DFT results

ωB97M-V//ωB97X-D3(BJ) run on gas-phase dissociative electron attachment e⁻ + C5F10O → i-C3F7 + CF3CO⁻, parent molecule: perfluoro(3-methyl-2-butanone) (remark: not checked against measurements) finished: thermochemical threshold at 0 K = 1.70 eV
CCSD(T)//ωB97X-D3(BJ) run on the gas-phase dissociative electron attachment e⁻ + Zr(SiH3)Cl3 → Zr(SiH3)Cl2 + Cl⁻ (remark: not checked against measurements) finished: thermochemical threshold at 0 K = 1.61 eV
CCSD(T)//ωB97X-D3(BJ) run on gas-phase dissociative ionization e⁻ + LaMe2(OH) → LaMe2⁺ + OH + 2 e⁻ (remark: not checked against measurements) finished: thermochemical threshold at 0 K = 10.55 eV
CCSD(T)//ωB97X-D3(BJ) run on reaction CFClBrI(g) + e⁻ → CFBrI⁺(g) + Cl⁻(g) + e⁻ (remark: not checked against measurements) finished: thermochemical threshold at 0 K = 7.42 eV
B2GP-PLYP-D3(BJ)//ωB97X-D3(BJ) run on gas-phase dissociative electron attachment e⁻ + Ir(allyl)(CO) → Ir(allyl)⁻ + CO (remark: not checked against measurements) finished: thermochemical threshold at 0 K = 1.98 eV
PBE0-D3(BJ)//ωB97X-D3(BJ) run on gas-phase EI fragmentation pathway Te(CF3)Cl + e⁻ → [TeCl]⁺ + CF3 + 2e⁻ (remark: not checked against measurements) finished: thermochemical threshold at 0 K = 10.81 eV
ωB97M-V//ωB97X-D3(BJ) run on gas-phase dissociative electron attachment e⁻ + CoCp(N2) → CoCp⁻ + N2 (remark: not checked against measurements; a structure keeps a stray imaginary mode) finished: thermochemical threshold at 0 K = 0.22 eV
CCSD(T)//ωB97X-D3(BJ) run on fragmentation of gaseous ZnCl(OH) into ZnCl and OH⁻ upon electron capture (remark: not checked against measurements) finished: thermochemical threshold at 0 K = 2.51 eV
r²SCAN-D4//ωB97X-D3(BJ) run on gas-phase dissociative ionization e⁻ + EtCHO → C2H5 + HCO⁺ + 2 e⁻, parent molecule: propanal finished: thermochemical threshold at 0 K = 11.71 eV
CCSD(T)//ωB97X-D3(BJ) run on gas-phase dissociative electron attachment e⁻ + Zr(NH2)(NMe2) → Zr(NMe2) + NH2⁻ (remark: not checked against measurements; a ground state's spin is unsure) finished: thermochemical threshold at 0 K = 3.48 eV
B2GP-PLYP-D3(BJ)//ωB97X-D3(BJ) run on Cl⁺ fragment ion production via e⁻ + ZrH3Cl → ZrH3 + Cl⁺ + 2e⁻ in the gas phase (remark: not checked against measurements) finished: thermochemical threshold at 0 K = 18.20 eV
B2GP-PLYP-D3(BJ)//ωB97X-D3(BJ) run on gas-phase dissociative ionization e⁻ + HfCp2(OMe) → HfCp(OMe)⁺ + Cp + 2 e⁻ (remark: not checked against measurements) finished: thermochemical threshold at 0 K = 10.35 eV
ωB97M-V//ωB97X-D3(BJ) run on gas-phase dissociative ionization e⁻ + RuCp(allyl)(CO) → Ru(allyl)(CO) + Cp⁺ + 2 e⁻ (remark: not checked against measurements) finished: thermochemical threshold at 0 K = 12.60 eV
B2GP-PLYP-D3(BJ)//ωB97X-D3(BJ) run on gas-phase dissociative ionization e⁻ + GaBr3(py) → GaBr2(py)⁺ + Br + 2 e⁻, py: pyridine (remark: not checked against measurements) finished: thermochemical threshold at 0 K = 9.77 eV
B2GP-PLYP-D3(BJ)//ωB97X-D3(BJ) run on gas-phase ion-pair formation e⁻ + Sn(CH2tBu)Cl3 → SnCl3⁻ + CH2tBu⁺ (rearranged) + e⁻ (remark: not checked against measurements) finished: thermochemical threshold at 0 K = 5.23 eV
B2GP-PLYP-D3(BJ)//ωB97X-D3(BJ) run on gas-phase dissociative ionization e⁻ + n-Si4H10 → SiH3SiHSiH2SiH3⁺ + H + 2 e⁻, parent molecule: tetrasilane (remark: not checked against measurements) finished: thermochemical threshold at 0 K = 10.22 eV
ωB97M-V//ωB97X-D3(BJ) run on the gas-phase dissociative electron attachment e⁻ + PO(OMe)2 → P(OMe)2 + O⁻ (remark: not checked against measurements) finished: thermochemical threshold at 0 K = 3.86 eV
r²SCAN-D4//ωB97X-D3(BJ) run on the gas-phase dissociative ionization e⁻ + GaCl(OH)2 → GaCl(OH)⁺ + OH + 2 e⁻ (remark: not checked against measurements) finished: thermochemical threshold at 0 K = 12.23 eV
r²SCAN-D4//ωB97X-D3(BJ) run on the gas-phase dissociative ionization e⁻ + SbCl2(OMe) → SbCl2⁺ + OCH3 + 2 e⁻ (remark: not checked against measurements) finished: thermochemical threshold at 0 K = 11.26 eV
ωB97M-V//ωB97X-D3(BJ) run on TiO + Cl⁻ channel of DEA to gaseous TiOCl (remark: not checked against measurements) finished: thermochemical threshold at 0 K = 1.11 eV
PBE0-D3(BJ)//ωB97X-D3(BJ) run on gas-phase dissociative ionization e⁻ + MnCp2 → MnCp + Cp⁺ + 2 e⁻ (remark: not checked against measurements; a ground state's spin is unsure) finished: thermochemical threshold at 0 K = 10.75 eV
CCSD(T)//ωB97X-D3(BJ) run on gas-phase DEA pathway of CF3CH2OH with CF3⁻ as the ionic fragment and CH2OH as the neutral fragment, parent molecule: 2,2,2-trifluoroethanol (remark: not checked against measurements) finished: thermochemical threshold at 0 K = 2.35 eV
ωB97M-V//ωB97X-D3(BJ) run on Br⁺ fragment ion production via e⁻ + SiHFBrI → SiHFI + Br⁺ + 2e⁻ in the gas phase (remark: not checked against measurements) finished: thermochemical threshold at 0 K = 15.69 eV
CCSD(T)//ωB97X-D3(BJ) run on gas-phase dissociative electron attachment e⁻ + ZnEt(NH2) → ZnEt⁻ + NH2 (remark: not checked against measurements) finished: thermochemical threshold at 0 K = 2.87 eV